crystal & space group & case & theory & remark & result \\
\hline
Li3Pt & Pmmm & - & HISS & - & calculated band gap 0.00 eV \\
KBrCl2 & R-3m & +3% shear strain between [1-100] and [0001] & r²SCAN+rVV10 & - & energy relative to the unstrained cell -0.130 meV/atom; shear stress -0.035 GPa \\
CaMg3N4Sn & Cm & - & DFT (r2SCAN) & - & volume 13.8 Å³/atom \\
VMo6 & R-3m & - & PET-OMat-S (machine-learned potential) & without LO-TO splitting & highest zone-center phonon frequency 246 cm-1 \\
AuBa2Sr2Zn & P-4m2 & - & AM05 & doubtful: it includes the strain energy of another functional's geometry & energy of mixing from Sr4ZnAu and Ba4ZnAu in the P4/mmm structure 0.641 meV/atom \\
BrFr2I3Tl2 & Pm & +1% uniaxial strain along [001] & DFT (r2SCAN) & - & lowest optical phonon at the zone centre (negative if imaginary) 13.32 cm⁻¹ \\
F6HgInMo & P312 & - & optB86b-vdW+U+SOC & - & largest spin moment on one atom 0.769 μB; largest orbital moment on one atom, in size 0.055 μB \\
GeO6SiSn & P312 & - & N12 & - & mean electronic relative permittivity 3.993; long-wavelength refractive index (mean over directions) 1.998; birefringence (extraordinary less ordinary index) -0.029 \\
C4HfNb2V & I4/mmm & - & DFT (r2SCAN) & - & lattice constant a 4.463 Å; lattice constant c 8.864 Å; density 8.716 g/cm³; mean distance to the nearest neighbour 2.204 Å \\
RbNaCdSnCl6 & R3 & - & DFT (PBEsol) & - & formation energy -1.42 eV/atom \\
YAsO4 & I41/a & on the lattice of ScAsO4 & evGW@r²SCAN & - & calculated band gap 8.58 eV \\
AlF6Rh & R-3 & -3% uniaxial strain along [1-100] & hybrid DFT (HSE06) & - & calculated smallest direct gap 4.400 eV \\
AgBa2Cd3 & R-3m & - & SevenNet-l3i5 (machine-learned potential) & - & lowest optical phonon at the zone centre (negative if imaginary) 19.22 cm⁻¹ \\
AlCGaY2 & P4/mmm & - & vdW-DF2 & - & density of states within about 0.2 eV of the Fermi level 0.272 states/eV per atom \\
TiPd2Zn & I4/mmm & - & hybrid DFT (HSE06) & - & volume 14.6 Å³/atom \\
S3Se5 & P1 & at 6 GPa & HSE06+D3 & - & calculated band gap 1.61 eV \\